Simulation summary

Ti2IrGe5 in C222 was studied in PET-OMat-S (machine-learned potential), where its isotropic shear modulus μ (Hill approximation) equals 37.72 GPa, its E_Hill equals 102.3 GPa, its Hill-averaged Poisson ratio equals 0.356, its vL (polycrystal) equals 4.457 km s⁻¹, its transverse elastic wave velocity in the polycrystal equals 2.106 km s⁻¹ and its Debye temperature ΘD from the average sound velocity equals 280.6 K.
Within vdW-DF3-opt2, MgAgZn in P-6m2 is found to have a formation enthalpy of -0.1 eV per atom.